First-principles data

Within r2SCAN+rVV10, the reaction GaCl(g) → GaCl* (adsorption of a growth species) on clean GaAs(111)A-2×2 (1.66 nm² cell) (remark: not checked against measurements) is found to have a reaction energy for adsorption (negative if exothermic) of -0.03 eV.

Cleavage along a (10-10) plane decorated with B interstitials in TaN (tantalum mononitride) (space group P-6m2, No. 187) (WC-type structure, 2.95 B per nm² or 1 per 4 primitive cells of the plane, neutral cell, cut between atomic planes 1.70 Å apart, with N outermost on one side and Ta on the other, with B on the relaxed surface after cleaving) was studied in r²SCAN (remark: r2SCAN probably overstates the clean faces' magnetism; the clean faces are a reconstruction, which may need heat to form), where its WF (of the face with B, on the side cut with Ta outermost) equals 4.0 eV.

Within RPBE-D3//r2SCAN+rVV10, HfCp(NMe2)3 adsorbed on bare hexagonal La2O3(0001) (0.83 intact molecules per nm²) (remark: not checked against measurements) is found to have an adsorption energy (negative if bound) of -1.59 eV.

Substitutional manganese on the gallium site neighboring substitutional zinc on the gallium site in GaN (gallium(III) nitride) (charge 0, spin 3/2, about Cs symmetry, nucleus: Ga with 4 N at 1.94 to 1.95 Å, 3.22 Å from the atom with the most spin, mean of 2 alike) was studied in HSE06, where its e²qQ/h for ⁶⁹Ga equals 4.46 MHz, its quadrupole asymmetry parameter equals 0.68, its Voronoi atomic spin population ρ equals 0.012 electrons, its net s-electron spin within the atom's projector augmented-wave sphere equals 0.003 electrons, its Np↑ − Np↓ in the atom's PAW sphere equals 0.006 electrons and its Nd↑ − Nd↓ in the atom's PAW sphere equals 0.003 electrons.